Simulation summary

| compound | space group | theory | bulk modulus [GPa] |
|---|---|---|---|
| La2AsBi | P4/mmm | r2SCAN | 59 |
| Zn₂Ca₆N | Fm3̄m, cubic | PET-OMat-S (machine-learned potential) | 31 |